DFT results

With harmonic transition-state theory on r²SCAN+rVV10//rev-vdW-DF2, we obtain for SiCl$_4$* → SiCl$_3$* + Cl* on Br-precovered, Si-terminated tetragonal WSi$_2$(112) (6.4 Br/nm²) (1.24 nm² surface supercell) (remark: the same calculation in rev-vdW-DF2 missed its lab check on clean surfaces' barriers; the layer has a lower arrangement that the search missed; the surface itself rearranges; counts from the reactant's rearranged layer; the top may be too high, as its layer is in a higher form than the reactant's; may be too fast, as any rise to the separated fragments isn't counted) a log₁₀ of the reaction probability per gas-surface collision at 300 °C, without blocking by the layer of -18.7.
With harmonic transition-state theory on optB88-vdW//rev-vdW-DF2, we obtain for dissociation of adsorbed SiH$_3$CH$_3$ into SiH$_2$CH$_3$* and H* on Si-terminated NbSi$_2$(10$\bar{1}$2) bearing 7.8 CH$_3$ per nm² (1.53 nm² surface supercell) (remark: the same calculation in rev-vdW-DF2 missed its lab check on clean surfaces' barriers; the barrier may be far too high, as the path may not begin at the reactant's lowest pose; the surface itself rearranges; the layer rearranges into a higher form than its reference, and a lower one may exist; may include a further rebuilding of the surface; any barrier to entering the layer is left out) a log₁₀ of the reaction probability per gas-surface collision at 300 °C, without blocking by the layer of -6.4.
Calculations on the reaction Al(CH3CH(CH2)CH3)3* → Al(CH3CH(CH2)CH3)2* + CH3CH(CH2)CH3* on Al/Ni-terminated NiAl(110) precovered with 1.8 CH2CHCH2 per nm² (1.64 nm² cell) with harmonic transition-state theory on RPBE//rev-vdW-DF2 (remark: the barrier may be too high, as the path starts above the reactants' lowest state; the saddle has no imaginary mode on a rigid slab; the layer rearranges into a higher form than its reference, and a lower one may exist; any barrier to entering the layer is left out; may be too fast, as any rise to the separated fragments isn't counted) yield a log₁₀ of the reaction probability per gas-surface collision at 300 °C, without blocking by the layer of -19.8.
With harmonic transition-state theory on optB88-vdW//rev-vdW-DF2, we obtain for the reaction SiH(CH3)3* → SiH(CH3)2* + CH3* on Ru(0001) precovered with 2.5 acac per nm² (1.59 nm² cell, acac: acetylacetonate) (remark: the same calculation in rev-vdW-DF2 missed its lab check on clean surfaces' barriers; the saddle has no imaginary mode on a rigid slab; any barrier to entering the layer is left out; DFT didn't follow the whole path; an earlier saddle may be higher; may be too fast, as any rise to the separated fragments isn't counted) a log₁₀ of the reaction probability per gas-surface collision at 300 °C, without blocking by the layer of -8.3.
Calculations on RhF$_6$(ads) → RhF$_5$(ads) + F(ads) on Rh(111) at a H precoverage of 9.9 nm⁻² (1.01 nm² surface supercell) with harmonic transition-state theory on r²SCAN+rVV10//rev-vdW-DF2 (remark: the same calculation in rev-vdW-DF2 missed its lab check on clean surfaces' barriers; the energy of spin polarization is rev-vdW-DF2's; any barrier to entering the layer is left out; the slab's lower magnetic state isn't used; may be too fast, as any rise to the separated fragments isn't counted) yield a log₁₀ of the reaction probability per gas-surface collision at 300 °C, without blocking by the layer of 0.0.
Calculations on *HCOOH → *HCOO + *H on C$_6$H$_6$*-precovered Mo(321), 1.2 C$_6$H$_6$* nm⁻² (1.67 nm² surface supercell) with harmonic transition-state theory on RPBE//rev-vdW-DF2 (remark: any barrier to entering the layer is left out) yield a log₁₀ of the reaction probability per gas-surface collision at 300 °C, without blocking by the layer of -2.2.
With harmonic transition-state theory on rev-vdW-DF2, we obtain for the reaction Ir(MeCp)(chd)* → Ir(cyclo[C(CH2)CHCHCHCH])(chd)* + H* on Ir(211) precovered with 7.7 CO per nm² (1.82 nm² cell, chd: 1,3-cyclohexadiene) (remark: this method missed its lab check on clean surfaces' barriers; any barrier to entering the layer is left out; may be too fast, as any rise to the separated fragments isn't counted) a log₁₀ of the reaction probability per gas-surface collision at 300 °C, without blocking by the layer of 0.0.
With harmonic transition-state theory on optB88-vdW//rev-vdW-DF2, we obtain for SiH$_2$I$_2$(ads) → SiH$_2$I(ads) + I(ads) on Si-terminated RhSi(011), MnP structure with axes b < a < c, at an F precoverage of 10.1 nm⁻² (1.58 nm² surface supercell) (remark: the same calculation in rev-vdW-DF2 missed its lab check on clean surfaces' barriers; the layer has a lower arrangement that the search missed; the barrier may be too high, as the path starts above the reactants' lowest state; the surface itself rearranges; counts from the reactant's rearranged layer; the top may be too high, as its layer is in a higher form than the reactant's; may include a further rebuilding of the surface) a log₁₀ of the reaction probability per gas-surface collision at 300 °C, without blocking by the layer of -21.4.
Calculations on the dissociation of adsorbed SiH$_2$I$_2$ into adsorbed SiHI$_2$ and adsorbed H on the Si-terminated (011) surface of IrSi (b < a < c setting) precovered with 19.1 Ir per nm² (1.57 nm² surface supercell) with harmonic transition-state theory on RPBE//rev-vdW-DF2 (remark: the saddle has no imaginary mode on a rigid slab; the surface itself rearranges) yield a reactive sticking coefficient at 300 °C (log10) of -3.0.
With harmonic transition-state theory on rev-vdW-DF2, we obtain for the reaction SiH3Cl* → SiH2Cl* + H* on Si-terminated tetragonal MoSi2(112) precovered with 19.4 Mo per nm² (1.24 nm² cell) (remark: this method missed its lab check on clean surfaces' barriers; the path may rise further; only an estimate, as no saddle converged) a reactive sticking coefficient at 300 °C (log10) of 0.0.
Calculations on the reaction Si3H8* → SiH3SiH2* + SiH3* on Si-terminated C54-TiSi2(111) precovered with 3.9 (Cp) per nm² (1.82 nm² cell) with harmonic transition-state theory on rev-vdW-DF2 (remark: this method missed its lab check on clean surfaces' barriers; the layer has a lower arrangement that the search missed; the saddle has no imaginary mode on a rigid slab; the layer rearranges into a higher form than its reference, and a lower one may exist; DFT didn't follow the whole path) yield a log₁₀ of the reaction probability per gas-surface collision at 300 °C, without blocking by the layer of -23.2.
Calculations on the reaction Al(C2H5)3* → Al(C2H5)2* + C2H5* on Al-terminated γ-TiAl(110) precovered with 6.6 C2H5 per nm² (1.37 nm² surface supercell) with harmonic transition-state theory on rev-vdW-DF2 (remark: this method missed its lab check on clean surfaces' barriers; the barrier may be too high, as the path starts above the reactants' lowest state; the saddle has no imaginary mode on a rigid slab; the surface itself rearranges; the layer rearranges into a higher form than its reference, and a lower one may exist; may include a further rebuilding of the surface; may be too fast, as any rise to the separated fragments isn't counted) yield a log₁₀ of the reaction probability per gas-surface collision at 300 °C, without blocking by the layer of -31.0.